DFT results

* AlTi2C [P63/mmc, No. 194], magnesium diffusion via vacancies, substitutional on the Al site, paired with V_Al: DFT (r2SCAN) local magnetic moment on Mg in the transition state 0 Bohr magnetons, saddle-point relaxation volume 7.3 Å3, nearest magnesium-titanium distance at the transition state 2.92 Å, nearest magnesium-aluminum distance at the transition state 2.98 Å